We ran DFT-r2SCAN on cubic HfMo₄Sc (F4̄3m, No. 216) and found that its calculated band gap is 0.00 eV. When triclinic Cr₂Li₆O₇ (P1̄, No. 2) is calculated with DFT-HSE06, the calculated band gap is 2.68 eV. We ran DFT-HSE06 on rhombohedral Cd₄S₅Zn (R3m, No. 160) and found that its calculated band gap is 2.20 eV. We ran DFT-HSE06 on monoclinic CuO₁₂Ru₂Sr₆ (C2/m, No. 12) and found that its calculated band gap is 2.48 eV. We ran DFT-HSE06 on tetragonal Cl₅RbTl₂Zn (I4/mcm, No. 140) and found that its calculated band gap is 4.12 eV. When MoMnPd4 (P4/mmm) is calculated with DFT-r2SCAN, the calculated band gap is 0.00 eV. We ran DFT-HSE06 on trigonal CaCs₂F₆Zn (P3̄m1, No. 164) and found that its calculated band gap is 7.38 eV. When elpasolite Rb2NaYF6 (Fm-3m) is calculated with DFT-HSE06, the calculated band gap is 8.84 eV. When rhombohedral Al₂Se₆Zn₃ (R3, No. 146) is calculated with DFT-r2SCAN, the calculated band gap is 2.37 eV. We ran DFT-HSE06 on orthorhombic BiF₄Rb (Pmmn, No. 59) and found that its calculated band gap is 6.51 eV. When monoclinic AtCl₂Gd (C2/m, No. 12) is calculated with DFT-HSE06, the calculated band gap is 3.84 eV. When triclinic Li₃MnO₁₄P₄V (P1, No. 1) is calculated with DFT-HSE06, the calculated band gap is 3.30 eV. When SrP3 (C2/m) is calculated with DFT-HSE06, the calculated band gap is 0.96 eV. When rhombohedral Fe₈MnSc₃ (R3m, No. 160) is calculated with DFT-HSE06, the calculated band gap is 0.00 eV. We ran DFT-HSE06 on triclinic CaO₄Ru (P1̄, No. 2) and found that its calculated band gap is 2.28 eV. We ran DFT-r2SCAN on tetragonal Ca₃H₁₀Rb₄ (I4/mmm, No. 139) and found that its calculated band gap is 3.65 eV. When monoclinic Cs₂HfHo₂S₆ (C2/m, No. 12) is calculated with DFT-HSE06 (remark: 4f levels left out), the calculated band gap is 2.91 eV. When tetragonal BiCrHfO₆ (P4₂nm, No. 102) is calculated with r2SCAN+U, the calculated band gap is 1.22 eV. When orthorhombic perovskite O₃RhTb is calculated with DFT-HSE06 (remark: 4f levels left out), the calculated band gap is 2.58 eV. When orthorhombic NiO₄PtTl (Imma, No. 74) is calculated with r2SCAN+U, the calculated band gap is 0.00 eV. We ran DFT-HSE06 on monoclinic N₆Np₂PuU₃ (C2/m, No. 12) and found that its calculated band gap is 0.00 eV. When chinleite-(Nd) (NaNd(SO₄)₂·H₂O) is calculated with DFT-HSE06 (remark: 4f levels left out), the calculated band gap is 7.79 eV. When C17H15BF2N2O2 (P-1) is calculated with r2SCAN+rVV10, the calculated band gap is 1.94 eV. When triclinic C₁₀H₁₂Cl₄MnN₂ (P1̄, No. 2) is calculated with DFT-HSE06, the calculated band gap is 3.61 eV.